Calculated properties

MS2 run on YAB (yttrium aluminum borate) finished: formation energy = -2.92 eV/atom